DFT results

Er2SbSe (R-3m)
functional: mBEEF
net magnetization: 1.25 μB per atom

MoNi6Zn (P4/mmm)
functional: GGA-PBEsol
elastic stiffness constant C44: 144.6 GPa
isotropic Poisson ratio (VRH): 0.294
longitudinal wave velocity of the polycrystalline aggregate: 6.218 km/s
v_t (polycrystal): 3.357 km/s
elastic Debye temperature θ_D: 499.3 K

orthorhombic RbCa2Cl5 (Immm), +1.2% shear strain between [010] and [100]
functional: GGA-PBEsol
remark: without LO-TO splitting
highest optical phonon frequency at Γ: 253 1/cm

NbTaMo4 (Cmmm)
functional: r²SCAN
remark: without LO-TO splitting
highest optical phonon frequency at Γ: 275 1/cm

orthorhombic LuCoC2 (Amm2), +1.5% shear strain between [001] and [010]
functional: SCAN+rVV10
remark: doubtful
average electron speed at the Fermi level: 2.557 10⁵ m/s

tetragonal K2Ca2SbBi (P4mm)
functional: SevenNet-0 (machine-learned potential)
volume per atom: 40.8 Å3/atom

tetragonal AgMn2InTe4 (I-42m), +1.5% biaxial strain in the (001) plane, other dimensions held
functional: HSE
lowest optical phonon frequency at Γ (imaginary shown as negative): 41.98 1/cm

tetragonal ScRhPt2 (P4/mmm), -1% uniaxial strain along [100]
functional: HISS
remark: without LO-TO splitting
highest optical phonon frequency at Γ: 252 1/cm